r2SCAN on HSE06 geometries gives a chromium dopant on a silicon site (Cr_Si) in 3C-silicon carbide (No. 216) (3C polytype, charge +1, spin 1/2, about D2d symmetry, nucleus: Cr with 4 C at 1.89 to 1.90 Å, part of the defect and with the most spin) (remark: transition-metal guests' couplings missed their lab check; the orbital term is left out, and may be large; in a test radical the isotropic part was over 25% off the all-electron value) an axial part (A∥ − A_iso)/2 of the ⁵³Cr hyperfine tensor of 19.0 MHz.